{"formula": "CH3CH(CH3)CH3 adsorbate on Ru(10-11)", "xc": "rev-vdW-DF2", "change in zero-point vibrational energy (ZPVE) upon adsorption [eV]": -0.04, "q_ads (Bader) [e]": 0.01, "adsorption-induced work function shift Δφ for a surface area of 0.93 nm² per adsorbate [eV]": -0.64, "highest harmonic vibrational frequency of the adsorbate [1/cm]": 3009}
{"formula": "MoI3 adsorbed on Mo(111)", "xc": "rev-vdW-DF2", "change in zero-point vibrational energy (ZPVE) upon adsorption [eV]": 0.02, "q_ads (Bader) [e]": -1.13, "adsorption-induced work function shift Δφ for a surface area of 1.2 nm² per adsorbate [eV]": -0.17, "highest harmonic vibrational frequency of the adsorbate [1/cm]": 213}